Computed values

At the r²SCAN level, Ti5NbAl6 (space group Immm) shows a magnetisation of 0.005 T and a spin polarisation at Fermi level of -21 %.
At the r²SCAN level, Mg2Ru2Ga (space group #127) shows a states at the Fermi level per eV per atom of its element (Ru 4d) of 1.08, a states at the Fermi level per eV per atom of its element (Ga 4s) of 0.015 and a states at the Fermi level per eV per atom of its element (Ga 4p) of 0.19.
According to r2SCAN+rVV10 shifted to the HSE06 gap, Tl2GaAlS4 (space group #82) has a refractive index at 589 nm (across c) of 2.75 and a refractive index at 589 nm (along c) of 2.52.
According to r²SCAN, Ta6W5Fe (space group #71) has a volume of 16.4 Å³ per atom.